Computed values

SnHfSr$_{2}$O$_{6}$ (space group Fm$\bar{3}$m) by r²SCAN+rVV10 → energy of formation -3.12 eV/atom
ordered Ta$_{0.5}$Nb$_{0.5}$O$_{2}$ (space group I4$_{1}$md) by DFT-PBE (remark: doubtful: it includes the strain energy of another functional's geometry) → energy of formation -2.57 eV/atom
ordered Ge$_{0.4}$Si$_{0.6}$ (space group R3m) by PET-OMat-S (machine-learned potential) → energy of formation 0.02 eV/atom
YMnSi (space group P4/nmm) by DFT-PBE (remark: doubtful: it includes the strain energy of another functional's geometry) → energy of formation -0.59 eV/atom
MoW$_{2}$Ti$_{2}$S$_{10}$, 2D sheet by optB88-vdW (remark: doubtful: it includes the strain energy of another functional's geometry) → energy of formation -1.07 eV/atom
In$_{3}$P$_{2}$As (space group Cm), Cm order with 39% unlike pairs by PBEsol+D3 → energy of formation -0.20 eV/atom
6R-CaSi$_{2}$ by DFT (LDA) → energy of formation -0.46 eV/atom; vs measured: formation enthalpy -151 kJ/mol, or -0.522 eV/atom (C12, 298 K)
MnNaSbO$_{4}$ (space group P4$_{3}$22) by PBE+U → energy of formation -2.00 eV/atom
PbSnSi$_{6}$ (space group R3m) by DFT-PBEsol → energy of formation 0.21 eV/atom
Al$_{6}$Ca$_{4}$O$_{12}$S (space group I$\bar{4}$3m) by SevenNet-l3i5+D3(BJ) (machine-learned potential) → energy of formation -3.03 eV/atom
BiHfBaNaO$_{6}$ (space group P4/nmm) by DFT-PBE → energy of formation -2.24 eV/atom
Ti$_{3}$NbSi$_{4}$ (space group Pmmm) by PW91 (remark: doubtful: it includes the strain energy of another functional's geometry) → energy of formation -0.45 eV/atom